According to DFT (r2SCAN), ZrYS2 (space group R-3m) has a D_calc of 5.24 g/cm3, an energy above the lowest-energy combination of other phases of 152 meV per atom, a cohesive energy of 5.84 eV/atom and a density of states at the Fermi energy of 0.46 per eV per atom. At the DFT (r2SCAN) level, silicon disulfide (space group R3) shows a D_calc of 2.07 g/cm3, an energy above the lowest-energy combination of other phases of 37 meV per atom and a cohesive energy of 4.25 eV/atom. When SiS2 (Ibam) is measured, the cohesive energy is 4.21 eV per atom (heats of formation). When SiS2 (orthorhombic, Ibam) is measured, the density is 2.04 g/cm³. According to DFT (r2SCAN), Cs2SiB4O9 (space group C2) has a D_calc of 3.51 g/cm3, an energy above the lowest-energy combination of other phases of -10 meV per atom and a cohesive energy of 6.19 eV/atom. According to DFT (r2SCAN), CuPt2Ge3 (space group P-4m2) has a D_calc of 10.65 g/cm3 and a density of states at the Fermi energy of 0.399 per eV per atom. At the DFT (r2SCAN) level, HgCaGe (space group P6_3/mmc) shows a D_calc of 7.13 g/cm3, an energy above the lowest-energy combination of other phases of 33 meV per atom, a cohesive energy of 2.66 eV/atom and a density of states at the Fermi energy of 0.08 per eV per atom. According to DFT (r2SCAN), VYBa2O6 (space group Amm2) has a D_calc of 5.47 g/cm3, an energy above the lowest-energy combination of other phases of 77 meV per atom and a cohesive energy of 6.21 eV/atom. At the r2SCAN+rVV10 level, hafnium mononitride (space group P6_3/mmc) shows a D_calc of 13.36 g/cm3, a cohesive energy of 7.35 eV/atom and a density of states at the Fermi energy of 0.305 per eV per atom. When HfN (Fm-3m) is measured, the density is 14 g/cm³. When HfN (NaCl type, Fm-3m) is measured, the cohesive energy is 8.03 eV per atom. At the r2SCAN+rVV10 level, BaSrSnSeS3 (space group Ama2) shows a D_calc of 4.16 g/cm3 and a cohesive energy of 4.44 eV/atom. According to DFT (r2SCAN), CrTlGeS4 (space group P2/m) has a D_calc of 4.69 g/cm3, an energy above the lowest-energy combination of other phases of 50 meV per atom and a cohesive energy of 3.68 eV/atom. At the DFT (r2SCAN) level, Mg2Na3Rb2Sb6 (space group P4mm) shows a D_calc of 4.24 g/cm3, an energy above the lowest-energy combination of other phases of 81 meV per atom, a cohesive energy of 2.28 eV/atom and a density of states at the Fermi energy of 0.37 per eV per atom. According to r2SCAN+rVV10, RbB2F7 (space group Pc) has a D_calc of 2.85 g/cm3, an energy above the lowest-energy combination of other phases of 4 meV per atom and a cohesive energy of 5.14 eV/atom. At the r2SCAN+rVV10 level, Sn2Cs2O3 (space group I2_13) shows a D_calc of 5.18 g/cm3, an energy above the lowest-energy combination of other phases of -47 meV per atom and a cohesive energy of 4.06 eV/atom. In the lab, Sn2Cs2O3 (orthorhombic, Pnma) shows a density of 4.84 g/cm³. At the DFT (r2SCAN) level, Zr5Ge3B (space group C2/m) shows a D_calc of 6.79 g/cm3, an energy above the lowest-energy combination of other phases of 171 meV per atom, a cohesive energy of 5.89 eV/atom and a density of states at the Fermi energy of 0.58 per eV per atom. According to DFT (r2SCAN), TlPt3As (space group P4mm) has a D_calc of 15.18 g/cm3, an energy above the lowest-energy combination of other phases of -34 meV per atom, a cohesive energy of 4.69 eV/atom and a density of states at the Fermi energy of 0.18 per eV per atom. At the r2SCAN+rVV10 level, ZnAgLiS2 (space group P2/m) shows a D_calc of 4.67 g/cm3, an energy above the lowest-energy combination of other phases of 97 meV per atom and a cohesive energy of 3.30 eV/atom. At the r2SCAN+rVV10 level, Au3Cs3Sb2 (space group R-3m) shows a D_calc of 7.13 g/cm3, an energy above the lowest-energy combination of other phases of -38 meV per atom and a cohesive energy of 2.97 eV/atom. At the DFT-PBEsol level, CsWO4H (space group P2_1/c) shows a D_calc of 6.23 g/cm3. According to r2SCAN+rVV10, Cd9Au2Ti2 (space group I4/mmm) has a D_calc of 9.71 g/cm3, an energy above the lowest-energy combination of other phases of 14 meV per atom, a cohesive energy of 2.40 eV/atom and a density of states at the Fermi energy of 0.33 per eV per atom. At the r2SCAN+D4 level, bismuth trichloride (space group R-3) shows a D_calc of 4.13 g/cm3 and an energy above the lowest-energy combination of other phases of 9 meV per atom. Experiment gives BiCl3 (phase not stated) a density of 4.75 g/cm³ (298 K). At the DFT (r2SCAN) level, ZnBa3S4 (space group Cmc2_1) shows a D_calc of 4.58 g/cm3, an energy above the lowest-energy combination of other phases of 156 meV per atom and a cohesive energy of 4.35 eV/atom. According to DFT (r2SCAN), Ga5Sc3O12 (space group Pm) has a D_calc of 4.89 g/cm3, an energy above the lowest-energy combination of other phases of 10 meV per atom and a cohesive energy of 5.76 eV/atom. At the r2SCAN+rVV10 level, HfBa3SiSe7 (space group P6_3) shows a D_calc of 5.25 g/cm3, an energy above the lowest-energy combination of other phases of 34 meV per atom and a cohesive energy of 4.87 eV/atom. At the r2SCAN+rVV10 level, TlSbSe2 (space group P6_3mc) shows a D_calc of 7.07 g/cm3, an energy above the lowest-energy combination of other phases of 15 meV per atom and a cohesive energy of 3.01 eV/atom. According to r2SCAN+rVV10, rubidium germanium bromide (space group R3m) has a D_calc of 3.93 g/cm3, an energy above the lowest-energy combination of other phases of 20 meV per atom and a cohesive energy of 3.04 eV/atom. At the DFT (r2SCAN) level, indium monoxide (space group I4/mmm) shows a D_calc of 5.97 g/cm3, an energy above the lowest-energy combination of other phases of -5 meV per atom and a cohesive energy of 4.17 eV/atom. At the r2SCAN+rVV10 level, K3SBr (space group Pm-3m) shows a D_calc of 1.84 g/cm3, an energy above the lowest-energy combination of other phases of 186 meV per atom and a cohesive energy of 2.83 eV/atom. At the r2SCAN+rVV10 level, ZnK2Sb4 (space group I-42d) shows a D_calc of 4.51 g/cm3, an energy above the lowest-energy combination of other phases of 42 meV per atom and a cohesive energy of 2.44 eV/atom. At the r2SCAN+rVV10 level, Bi3Se4Br (space group C2/m) shows a D_calc of 7.37 g/cm3, an energy above the lowest-energy combination of other phases of 4 meV per atom and a cohesive energy of 3.00 eV/atom. According to DFT-PBEsol, Be2NiCo (space group Fm-3m) has a D_calc of 6.64 g/cm3 and a density of states at the Fermi energy of 0.36 per eV per atom. At the r2SCAN+rVV10 level, ThTl2Cl6 (space group R-3) shows a D_calc of 5.11 g/cm3, an energy above the lowest-energy combination of other phases of 67 meV per atom and a cohesive energy of 4.06 eV/atom. At the DFT (r2SCAN) level, TiCaN2 (space group P4/nmm) shows a D_calc of 3.57 g/cm3. At the DFT (r2SCAN) level, TiInO3 (space group P-31m) shows a D_calc of 4.49 g/cm3, an energy above the lowest-energy combination of other phases of 19 meV per atom and a cohesive energy of 5.72 eV/atom.